First-principles data

Sc3ZrBi4 (Cmmm, #65) by r2SCAN+rVV10 → CIELAB lightness 74, a* (CIELAB colour) 1, b* value 0.00, C* (CIELAB color) 1